Computed values

Formula; Symmetry; System; Functional; Remark; Result
In6GaAsP2Sb4; Cm; -; BEEF-vdW; doubtful: it includes the strain energy of another functional's geometry; energy of formation -0.11 eV per atom
(010)-oriented orthorhombic InAuSr surface; #62; 7.1 Å slab; PBEsol; -; calculated band gap 0.00 eV
trigonal HgCd₅S₄Se₂; #156; neutral native selenium interstitial, 36-site supercell; DSH; -; "calculated widest gap near the Fermi level 1.428 eV; calculated gap between filled and empty levels 1.428 eV"
trigonal TiZr₂HfSe₈; #156; indium substitutional on zirconium (site 1 of 2), 1 in every 8 substituted; HSE06+D3(BJ); -; "calculated widest gap near the Fermi level 0.473 eV; calculated gap between filled and empty levels 0.000 eV"
zinc silicate-V; #74; cadmium substitutional on zinc (site 2 of 3), 1 in every 8 substituted; PBEsol; -; substitution energy 1.02 eV
Ru₂WTa₃; -; (101)-cut slab, roughly 9 Å in thickness, a {310} face of the cubic parent, outermost ruthenium substituted with platinum; HSE03; -; calculated band gap 0.00 eV
orthorhombic CuMgCa; #57; -; r²SCAN+D3(BJ)-ATM; -; density of states within about 0.4 eV of the Fermi level 0.477 states/eV per atom
trigonal TaVC₂; #143; niobium substitutional on tantalum (site 3 of 3), 1 in every 9 substituted; HSE06; doubtful: it includes the strain energy of another functional's geometry; substitution energy 0.13 eV
monoclinic Sn₃PbS₄; #6; neutral vacancy on the tin sublattice (site 1 of 3), 32-atom cell, μi = μi(pure element); MS1; doubtful: it includes the strain energy of another functional's geometry; defect formation energy 1.61 eV
orthorhombic Sn₈CuY₄; #25; lutetium substitutional on yttrium (site 2 of 4), 1 in every 8 substituted; SG4; doubtful; density of states within about 0.4 eV of the Fermi level 0.373 states/eV per atom
Cr9Li2Si16; P1; far pair; PBEsol; doubtful: the moment doesn't fit the electron count, so bands are partly filled on this k-mesh; calculated gap between filled and empty levels 0.000 eV
Ti4NiZn; P4/mmm; (110) surface, 8.4 Å film; r²SCAN+rVV10; doubtful: the cells may be in different spin or electronic states, so their differences needn't come from the stated change; spin polarisation near the Fermi level 10.59 %
Ta7Nb9; Pm-3m; -; r2SCAN; -; density of states within about 0.4 eV of the Fermi level 1.324 states/eV per atom
orthorhombic Rh₃RuOs₂Ba₃P₆; #22; -; r2SCAN; -; volume 20.0 Å³ per atom
Ga3AlAs3Sb; R3m; -; PBEsol; -; volume 24.2 Å³ per atom
tetragonal AgCo₂S₄; #141; lead substitutional on silver, 1 in every 4 substituted; HSE06; -; density of states within about 0.4 eV of the Fermi level 0.152 states/eV per atom
(001)-oriented monoclinic Zn₂Au₅ surface; #15; 3.7 Å slab; PBEsol; doubtful; work function 4.56 eV
(112̄0)-oriented rhombohedral Ga₃InLa₄ surface; #166; 13.3 Å slab; PBEsol; doubtful: the cell's symmetry or starting geometry may have kept it from a lower structure; surface energy 0.96 J/m²
monoclinic In₂Zn₃Ge₃N₈; #6; arsenic substitutional on nitrogen (site 2 of 8), 1 in every 16 substituted; vdW-DF2; doubtful: it includes the strain energy of another functional's geometry; substitution energy 1.34 eV
(110)-oriented cubic tungsten dioxide surface; #225; 3.5 Å slab; OFR2; -; density of states within about 0.2 eV of the Fermi level 0.759 states/eV per atom
tetragonal RhLaSiN; #129; -; r2SCAN; -; density of states within about 0.4 eV of the Fermi level 0.333 states/eV per atom
(001)-oriented monoclinic VB₃ surface; #12; 5.5 Å slab; PBEsol; -; work function 4.46 eV
(100)-oriented orthorhombic BiAgSF₂ surface; #63; 5.7 Å slab; HSE06; -; "mean distance to the nearest neighbour 2.214 Å; distance between the film's outermost nuclei 5.359 Å; shortest distance between two atoms 2.030 Å"
(100)-oriented monoclinic Cu₅Mg surface; #12; 15.5 Å slab; HSE06; -; density of states within about 0.2 eV of the Fermi level 0.234 states/eV per atom